Computed values

We ran r²SCAN on hexagonal Mo2N (dimolybdenum nitride) (P63/mmc) and found that its reflectivity at 450 nm is 50 %, its reflectivity at 550 nm is 49 %, its reflectivity at 633 nm is 51 % and its reflectivity at 650 nm is 51 %.